trigonal ordered Cs0.5Rb0.5AgTe (space group P-3m1) was studied in DFT (PBEsol), where its bulk modulus K equals 27 GPa.

Within DFT (PBEsol), tetragonal TaNbN (space group P4/nmm) is found to have a bulk modulus K of 274 GPa.

trigonal In2AlNSb2 (space group P3m1) was studied in PET-OMat-S (machine-learned potential), where its bulk modulus K equals 46 GPa.

Within r2SCAN meta-GGA, orthorhombic BaSrBeAs2 (space group Cmc21) is found to have a bulk modulus K of 41 GPa.

Within HSE06 hybrid DFT, orthorhombic SrCa2SSe2 (space group Immm) is found to have a bulk modulus K of 51 GPa.

Within rVV10, trigonal Ti3S3SeTe2 (space group P31m) is found to have a bulk modulus K of 34 GPa.

Within SevenNet-0 (machine-learned potential), Lu3GaN (space group Pm-3m) is found to have a bulk modulus K of 91 GPa.

rhombohedral Hg3Mg3ZnSe7 (space group R3) was studied in PET-OMat-S (machine-learned potential), where its bulk modulus K equals 45 GPa.